Calculated properties

r²SCAN run on Sr2Ni (C2/m) finished: density = 3.45 g/cm³, formation energy ΔEcp relative to the most competing phases = 26 meV atom⁻¹, cohesion energy = 2.74 eV/atom, Fermi-level density of states = 0.70 per eV per atom
r2SCAN+rVV10 run on PdCs3F5 (P4/mbm, No. 127) finished: enthalpy of formation = -2.5 eV/atom
r2SCAN with the gap of HSE06, with independent particles run on IrPtCa2O6 (C2/m, No. 12), gap: HSE06 finished: thickness giving an optical density (OD) of 3 at a wavelength of 193 nm = 94 nm, film refractive index at 193 nm = 2.33, extinction coefficient κ of the film at a wavelength of 193 nm = 1.10
DD-RSH-CAM with spin-orbit coupling run on Ga2Te3 (Cc) finished: theoretical DD-RSH-CAM minimum direct gap minus fundamental gap = 0.21 eV
PBEsol run on Ge5Te6(01-18) surface (R-3m, No. 166) finished: surface energy γ = 0.3 J m-2
PBEsol-1/2 on O 2p run on PbAl2O(BO3)2 (R32), shells: O 2p finished: minimum direct gap minus fundamental gap (PBEsol-1/2 on O 2p) = 0.09 eV
vdW-DF3-opt2 run on Ga2Mg2SeS4 (P-3m1, No. 164) finished: magnetization M = 0.0 μB per atom
r2SCAN, intrinsic part, bands filled at 300 K run on RhGeTe (Pbca, No. 61) finished: collinear spin Hall conductivity from r2SCAN with spins parallel to the spin current = 1 ħ/e S/cm, spin-Hall conductivity (SHC) at the r²SCAN level = 3 ħ/e S/cm
r²SCAN run on AlNb2C MAX phase finished: average interband ε2 from 800 to 2500 nm = 19.9, ⟨σ_abs⟩/V over the 700–1350 nm band for a small sphere in H₂O = 5.8 μm² per μm³, ⟨σ_abs⟩/V over the 400–700 nm band for a small sphere in H₂O = 11.1 μm² per μm³
r²SCAN run on Mo3Se4 (R-3) finished: shear modulus G = 20 GPa, E = 50 GPa
r²SCAN run on LuBiTe3 (R3m) finished: electron-phonon coupling strength calculated with r2SCAN for 0.05 added electrons per atom = 0.81, logarithmic average phonon frequency ω_log at a doping of 0.05 electrons per atom in r2SCAN = 7.0 meV, Tc (anisotropic, r2SCAN, 0.05 e⁻/atom doping) = 4.3 K, r2SCAN superconducting transition temperature at a doping of 0.05 electrons per atom = 3.7 K
r²SCAN run on Zr3ZnO (Cmcm) finished: density = 6.96 g/cm³, formation energy ΔEcp relative to the most competing phases = -13 meV atom⁻¹, cohesion energy = 5.60 eV/atom, Fermi-level density of states = 0.63 per eV per atom
r²SCAN run on Sr2V3O9 (Cc), (11-1) surface (remark: perhaps lowered by a distortion) finished: surface energy γ = 0.8 J m-2
r2SCAN+rVV10 run on Sr3GeO5 (I4cm) finished: interband spacing to the next-higher band at the electron band edge = 1.69 eV, minimum splitting between the top two valence bands near the VBM = 0.00 eV, smallest principal effective mass of holes = 1.37 m₀, hole effective mass in the heaviest direction = 35.58 m₀, absolute VBM offset between spin channels = 0.00 eV, splitting between the top two valence bands at the VBM = 0.00 eV
r²SCAN run on BiAu3Sr2(110) surface (Pmmn, No. 59) finished: surface energy γ = 0.6 J m-2
DD-RSH-CAM with spin-orbit coupling run on PtMgF6 (R-3, No. 148) finished: theoretical DD-RSH-CAM minimum direct gap minus fundamental gap = 0.02 eV
Boltzmann equation in r2SCAN run on Mo2O3 (R-3c, No. 167) finished: wave-like tunneling fraction of the lattice thermal conductivity at room temperature from the Boltzmann transport equation with r2SCAN = 0.00 %, average relative linewidth ⟨Γ/ω⟩ at room temperature from the r2SCAN phonon Boltzmann equation = 0.50 %
phonons at Γ and the response to a field (r2SCAN) run on AgLaOSe (P4/nmm, No. 129) finished: εs (AMSET input) = 21.8, ħω_po = 32 meV
Meep, on r2SCAN+rVV10 with the gap of HSE06 run on La2Sr2O5 (Cmcm, No. 63) finished: flat-lens zone efficiency η under 532 nm illumination = 23.7 %
r²SCAN run on kesterite SnZnAg2Te4 finished: incompressibility = 43 GPa
HSE06 run on Mo13O33 (C2, No. 5) finished: largest atomic magnetic moment = 0.47 μ_B, saturation magnetisation μ_0M_s = 0.00 T
r2SCAN+rVV10 run on HfNiBi (F-43m) finished: enthalpy of formation = -0.3 eV/atom
Boltzmann equation in the hybrid HSE06 run on AlNa3As2 (Ibam, No. 72), temperature: 300 finished: mean phonon thermal conductivity at room temperature from Boltzmann transport with the HSE06 hybrid functional = 1.08 W m-1 K-1, lattice thermal conductivity along the least conductive direction at room temperature (BTE, HSE06) = 0.95 W m-1 K-1, ratio of κL along the most conductive direction to that along the least conductive at room temperature (Boltzmann transport, HSE06) = 1.39, HSE06 mean relative line width of the phonon modes at room temperature from the Peierls-Boltzmann equation = 6.50 %, κC/(κP + κC) at room temperature (phonon BTE, HSE06) = 21.00 %
r2SCAN0 run on Sr3Nd4O9 (Cc) finished: static dielectric constant ε0 = 21